DFT results

crystal & system & functional & remark & isotropic hyperfine parameter for ⁶⁹Ga [MHz] & principal ⁶⁹Ga hyperfine coupling constant of smallest magnitude [MHz] & ⁶⁹Ga hyperfine tensor eigenvalue of second-largest magnitude [MHz] & ⁶⁹Ga hyperfine principal value (largest in magnitude) [MHz] \\
\hline
InGaZnO4 in the amorphous state & Ga atom (neighbours O at 1.79, 1.87 and 1.96 Å; nearest metal Zn at 2.92 Å; 3.05 Å from the defect) with the most spin in its sphere at an O vacancy holding one H (charge 0; as H on metal; the missing O was bonded to 3 In and 1 Zn; nearest metals Zn at 1.8 Å, In at 2.2 Å, In at 2.4 Å, In at 2.6 Å and Zn at 3.0 Å) & DFT (r2SCAN) & not checked against measurements; a learned potential made the glass; it may ionize in a larger cell; this method's Ga and In couplings were 30 to 70% too small in two measured radicals; the isotropic part lacks core polarization; this form is never the stable one in HSE06 & 2559 & 2489 & 2491 & 2698 \\
amorphous 1:3:2 indium-gallium-zinc oxide & Ga atom (neighbours O at 1.78, 1.82 and 1.83 Å; nearest metal Zn at 2.65 Å; 1.9 Å from the defect) at an O vacancy with one H 4.2 Å away (charge 0; as H on metal; the missing O was bonded to 2 In and 1 Ga; the metals nearest to the vacant site are Ga at 1.9 Å, Zn at 1.9 Å, Zn at 2.3 Å, In at 3.1 Å and Ga at 3.8 Å) & HSE06 on r²SCAN geometries & not checked against measurements; a learned potential made the glass; this method's Ga and In couplings were 30 to 70% too small in two measured radicals; the isotropic part lacks core polarization; this form is never the stable one in HSE06 & 629 & 585 & 588 & 713 \\